| Crystal | Symmetry | Case | Method | Remark | Directionally averaged lattice contribution to the thermal conductivity at 300 K (MLFF + BTE) [W/m-K] | Largest eigenvalue of the κ_l tensor at 300 K (MLIP + BTE) [W/m-K] | Phonon thermal conductivity κ_ph in the direction where it is lowest, from the Boltzmann equation with an ML potential at 300 K [W/m-K] | Lattice thermal conductivity anisotropy ratio κ_max/κ_min at 300 K (BTE, machine-learned potential) | Mean phonon thermal conductivity κ_ph at 300 K for isotopically pure material (Boltzmann transport, machine-learned force field) [W/m-K] | Lattice thermal conductivity κ_a at 300 K (Boltzmann transport, ML potential) [W/m-K] |
|---|---|---|---|---|---|---|---|---|---|---|
| Ta3FeCu3O12 | R-3, No. 148 | temperature: 300 | Boltzmann equation in PET-OMat, on a structure that the potential relaxed and DFT didn't | without scattering by spins | 8.13 | 9.21 | 7.59 | 1.21 | 8.18 | 7.59 |